Calculated properties

compound	case	functional	remark	shortest distance from the molecule's Mo to the surface's O [angstrom]	shortest distance from the molecule's O to the surface's Hf [angstrom]	vertical position of the precursor's Mo atom relative to the topmost non-hydrogen atom of the unperturbed layer, positive above [angstrom]	q_Bader of the adsorbed molecule [e]
amorphous HfO₂ with 6.7 OH per 100 Å² of surface	MoO2Cl2 adsorbed on a full inhibitor layer of bis(dimethylamino)dimethylsilane (bound by SiMe2(NMe2)2 + H* → SiC4H12N* + C2H7N; 1.7 per nm²), 1.19 nm² cell	r2SCAN+rVV10	one patch of a glass that a learned potential made	2.05	2.22	-3.1	-0.25